Computed values

amorphous SiO2 with 4.1 OH per nm², reaction O-H* + O-Fe(C5H5)* → (O)2Fe* + CpH (later ligand exchange; following O-H* + FeCp2 → O-Fe(C5H5)* + CpH; the grafted Fe is bonded to one O and one OH of the surface), 1.45 nm² cell by r2SCAN+rVV10 (remark: this method missed its lab check on barriers; a spin crossing wasn't calculated; a structure isn't fully relaxed; may be largely strain; one patch of a glass that a learned potential made; the path was followed in a higher electronic state) -> energy barrier 1.56 eV, activation energy of the reverse reaction starting from the adsorbed products 1.75 eV, overall reaction barrier, maximum energy rise from any state to a subsequent state, including product desorption 1.56 eV